When CoNi2Pd2Cu3 (P4mm) is calculated with r²SCAN-L, the magnetic moment is 0.41 μB/atom. When tetragonal Ge4 Mn1 S5 (No. 79) is calculated with DFT (PBEsol) (remark: not the ground state), the magnetic moment is 0.50 μB/atom.